Computed values

According to DFT (r2SCAN), a calcium atom occupying a zinc lattice site in spinel zinc gallate [Fd$\bar{3}$m, cubic] (1/8 substitution) has a calculated widest gap near the Fermi level of 3.227 eV and a calculated gap between filled and empty levels of 3.227 eV.
According to DFT (r2SCAN), a phosphorus atom occupying an indium lattice site in tetragonal silver indium selenide (1/10 substitution) has a substitution energy of 3.08 eV.
According to DFT-PBEsol, a (1 0 0)-oriented surface of GaAl$_{3}$BAs$_{5}$ [Imm2, orthorhombic] (7.7-Å-thick slab) has a surface energy of 0.74 J/m².
At the DFT (r2SCAN) level, the neutral tellurium self-interstitial in SrLaAgS$_{2}$Te [Cmcm, orthorhombic] (36-atom supercell) shows a largest shift of a host atom of 1.529 Å.
At the DFT-PBEsol level, a tantalum atom occupying a vanadium lattice site (site 3 of 5) in V$_{11}$Ru [C2/m, monoclinic] (1/22 substitution) shows a lattice constant a of 7.290 Å, a lattice constant b of 12.57 Å, a lattice constant c of 4.212 Å, a mean distance from the doped site to its 8 nearest neighbours of 2.631 Å and a change in volume per atom of 1.648 %.
According to r²SCAN+D3(BJ), the (100) surface of CaPdAgSi2 [I-4m2] (6.3 Å film) (remark: doubtful) has a density of states within about 0.2 eV of the Fermi level of 0.595 states/eV per atom.
According to DFT (r2SCAN), a neutral Cr vacancy in CrPt6Ni [P4/mmm] (32-atom cell) has a density of states within about 0.4 eV of the Fermi level of 1.165 states/eV per atom, a spin polarisation near the Fermi level of -0.26 %, a net spin moment of the cell of 14.95 μB and a largest spin moment on one atom of 3.132 μB.
At the PET-OMat-S (machine-learned potential) level, a (1 0 1)-oriented surface of TiNiGe$_{2}$ [P4/nmm, tetragonal] (10.1-Å-thick slab) shows a surface energy of 1.43 J/m².
According to DFT (r2SCAN), a (1 1 0)-oriented surface of TiNb$_{2}$Mo [F$\bar{4}$3m, cubic] (4.5-Å-thick slab) has a mean distance to the nearest neighbour of 2.601 Å, a distance between the film's outermost nuclei of 2.211 Å and a shortest distance between two atoms of 2.561 Å.
At the SG4 level, the (100) surface of HfAg3 [P4/nmm] (6.4 Å film) shows a density of states within about 0.2 eV of the Fermi level of 0.617 states/eV per atom.
At the optB86b-vdW level, a freestanding sheet of TaSn$_{3}$S$_{6}$Se$_{2}$ [Pm, monoclinic] (number of layers: 2) shows a calculated band gap of 0.00 eV.
According to DFT (r2SCAN), a neutral Ga-on-Y antisite (14-fold site) in Y4Ag2InGa [R-3m] (32-atom cell, from the pure elements) has a formation energy of 1.10 eV.
At the r²SCAN+D4 level, a (1 0 0)-oriented surface of Ba$_{3}$LaO$_{4}$ [I4/mmm, tetragonal] (8.0-Å-thick slab) shows a surface energy of 0.52 J/m².
At the AM05 level, PtAgCuAl$_{3}$ [Pmm2, orthorhombic] shows a density of states within about 0.4 eV of the Fermi level of 0.394 states/eV per atom.
At the DFT (r2SCAN) level, neutral antisite scandium on the tin sublattice (5-fold site) in Ba$_{2}$ScPd$_{4}$Sn$_{3}$ [P$\bar{4}$m2, tetragonal] (30-atom supercell, elemental reference states) shows a formation energy of 0.58 eV.
According to DFT (r2SCAN), a (1 0 0)-oriented surface of MgLaIrGe$_{2}$ [I$\bar{4}$m2, tetragonal] (10.4-Å-thick slab) has a density of states within about 0.2 eV of the Fermi level of 0.508 states/eV per atom.